## Sn3S5 in Cc
r2SCAN+rVV10 results
average volume per atom: 27.5 A^3/atom

## Ca3Fe4V6O24 in P-1
r2SCAN+U results
net magnetic moment μ: 0.00 μB/atom

## Nb₂BiO₇ in P1
r2SCAN+rVV10 results
mass density: 6.71 g/cm³
ΔE vs. competing phases: 55 meV per atom
cohesive energy per atom: 5.99 eV per atom

## BC6N in R3m
r²SCAN results
incompressibility: 428 GPa